Simulation summary

When kieserite-type H<sub>2</sub>MnSeO<sub>5</sub> is calculated with revTPSS (remark: not the ground state), the largest spin moment on one atom is 4.543 μB.

When Zn<sub>3</sub>RuOs<sub>2</sub>F<sub>18</sub> (P3) is calculated with DFT (LDA), the largest spin moment on one atom is 1.955 μB.

We ran MS-PBEl on a neutral Ni vacancy in TiFeNiAl (F-43m) (32-atom cell) (remark: doubtful: the cell, or its vacuum, may be too small for this result) and found that its largest spin moment on one atom is 1.156 μB.

When a freestanding sheet of FeNiTe (P-3m1) (2 layers) is calculated with r2SCAN+rVV10 (remark: doubtful: differences from other cells or methods may come from unequal k-meshes, smearings or other settings), the largest spin moment on one atom is 2.959 μB.

When Sr<sub>2</sub>FeTaO<sub>6</sub> (Fm-3m) is calculated with MS0 (remark: not the ground state), the largest spin moment on one atom is 4.170 μB.

We ran PBEsol+D3(BJ) on a neutral aluminum monovacancy (site 2 of 3) in GaAlAs<sub>2</sub> (P3m1) (48-atom cell) and found that its largest spin moment on one atom is 0.182 μB.

When molybdenum replacing titanium in Ruddlesden-Popper Sr<sub>2</sub>TiO<sub>4</sub> (I4/mmm) (1 in 5) is calculated with DFT-HSE06 (remark: doubtful: differences from other cells or methods may come from unequal k-meshes, smearings or other settings), the largest spin moment on one atom is 1.509 μB.

When a neutral cesium monovacancy in Cs<sub>2</sub>ZnSi (Cmcm) (32-atom cell) is calculated with M11, the largest spin moment on one atom is 0.139 μB.

When antimony replacing selenium (site 2 of 3) in Ba<sub>6</sub>SSe<sub>5</sub> (C2/m) (1 in 20) is calculated with DFT-r2SCAN (remark: doubtful), the largest spin moment on one atom is 0.593 μB.

When Zn<sub>2</sub>Cr<sub>3</sub>AlSe<sub>8</sub> (R-3m) is calculated with SOGGA, the largest spin moment on one atom is 2.948 μB.

When a (010)-oriented Ag<sub>2</sub>CrGaF<sub>8</sub> surface (Cmmm) (11.4 Å film) is calculated with HISS, the largest spin moment on one atom is 2.578 μB.

We ran PBEsol+SOC on Ce<sub>2</sub>SeF<sub>4</sub> (R-3m) (remark: doubtful: the moment doesn't fit the electron count, so bands are partly filled on this k-mesh) and found that its largest spin moment on one atom is 0.900 μB and its largest orbital moment on one atom, in size is 1.095 μB.